First-principles data

Calculations on stannite CuZn2InS4 in I-42m (+2.4% uniaxial strain along [110]) with DFT (PBEsol) (remark: without LO-TO splitting) yield an ω_max(Γ) of 330 cm^-1. Calculations on double perovskite NbLa2LiO6 (+0.5% (001) biaxial strain) with DFT (r2SCAN) (remark: without LO-TO splitting) yield an ω_max(Γ) of 714 cm^-1. Calculations on Ag2LaYSe4 (silver lanthanum yttrium selenide) in P2/m, No. 10 (lattice parameters set to Na2LaYSe4 values) with DFT (PBEsol) (remark: without LO-TO splitting) yield an ω_max(Γ) of 173 cm^-1. With optB88-vdW, we obtain for Sn2SiGe3 in P3m1, No. 156 (remark: without LO-TO splitting) an ω_max(Γ) of 323 cm^-1. With hybrid DFT (HSE06), we obtain for chalcopyrite zinc tin nitride in I-42d, No. 122 (at 7.5 gigapascals) (remark: without LO-TO splitting) an ω_max(Γ) of 720 cm^-1. Calculations on Ba2SrCaO4 (barium strontium calcium oxide) in P2/m, No. 10 (shear strain of +5.4% between the [100] and [010] directions) with DFT (r2SCAN) (remark: without LO-TO splitting) yield an ω_max(Γ) of 441 cm^-1. With DFT (r2SCAN), we obtain for Al2In3N2P3 in R3m, No. 160 (uniaxial strain ∥ [1-100]: -1.2%) (remark: without LO-TO splitting) an ω_max(Γ) of 707 cm^-1. With SevenNet-0 (machine-learned potential), we obtain for Zn3Cd3S5Te in P3m1, No. 156 (remark: without LO-TO splitting) an ω_max(Γ) of 296 cm^-1.